Simulation summary

r²SCAN+rVV10 run on HBr-dosed m-HfO2(-111), initially clean, at an uptake of 10.7 HBr nm⁻², removal of one surface atom as H2O(g), 1.31 nm² cell (remark: not checked against measurements; a rebuilt layer, which a real surface needn't reach; an upper bound) finished: energy of removal at the most favourable site found, using surface ligands where any are needed = 1.14 eV
r²SCAN+rVV10 run on hydroxylated α-cristobalite SiO2(101) (single silanols, 4.9 OH/nm²), band of the bend of CH bonded to two C and Zr (mixed with the C-C stretch of CH bonded to two C and Zr; the highest in wavenumber of 6 such; 2 modes per cell) at the reacting site after the step O-SiMe3* + ZrCp(NMe2)3 → O-Zr(C5H5)(NMe2)2* + SiMe3(NMe2) (earlier: SiMe3(NMe2) binds at O-H and loses NMe2 as HNMe2), 1.6 nm² cell (remark: such values missed their lab check in r2SCAN+rVV10; the product may have lower forms) finished: min. harmonic freq. in the band = 1463 cm^-1, harmonic wavenumber of the highest mode in the band = 1469 cm^-1